Simulation summary

Q: What does rev-vdW-DF2 give for a TaW(010) slab (space group P2/m, no. 10) (15.9 Å thick layer)?
A: The density of states N(E) averaged over approximately E<sub>F</sub> ± 0.2 eV is 0.834 states/eV per atom.

Task: estimate the r2SCAN result for the (110) surface of zinc-blende AlAs (space group F-43m) (12.0 Å film).
Answer: E<sub>vac</sub> − E<sub>CBM</sub> 4.24 eV
Experiment gives AlAs (F-43m) an electron affinity of 3.5 eV (300 K).

Task: estimate the LDA result for the Vac<sub>P</sub> (q = 0) defect (site 2 of 2) in Al<sub>3</sub>P<sub>2</sub>Sb (space group Cc, no. 9) (36-atom host supercell, chemical potentials taken from the elemental phases) (remark: doubtful: it includes the strain energy of another functional's geometry).
Answer: defect formation enthalpy ΔH<sub>f</sub> 4.19 eV

Q: What does PBEsol give for the P<sub>Ge</sub> defect in ordered Ge<sub>0.25</sub>Si<sub>0.75</sub> (space group R3m, no. 160) (+1.5% biaxial strain in the (0001) plane (cubic {111}), 1 in 7 substituted)?
A: The unit-cell edge length a is 3.938 Å, the length of lattice vector c is 18.76 Å, the average bond length at the dopant site (4 nearest neighbors) is 2.351 Å and the per-atom volume change ΔV/V<sub>0</sub> is -0.895 %.

Q: What does r2SCAN give for Y4P2Se3 (space group P-43m)?
A: The calculated bandgap is 0.49 eV.

Task: estimate the HSE06 result for MgO.
Answer: calculated smallest direct gap 6.202 eV
In experiments on it, the band gap is 7.8 eV (direct).

Q: What does PBE+D3(BJ) give for the Vac<sub>Mo</sub> (q = 0) defect (next to 6 S) in MoSSe (space group P-6m2, no. 187) (+0.8% biaxial strain in the (0001) plane, 24-atom supercell) (remark: doubtful: the moment doesn't fit the electron count, so bands are partly filled on this k-mesh)?
A: The net spin magnetisation per cell is 1.685 Bohr magnetons and the maximum local spin moment is 0.250 Bohr magnetons.

Task: estimate the r2SCAN+D3(BJ) result for a free-standing 2D crystal of CrGeTe<sub>3</sub> (space group R-3, no. 148) (1 ML).
Answer: E<sub>vac</sub> − E<sub>CBM</sub> 4.45 eV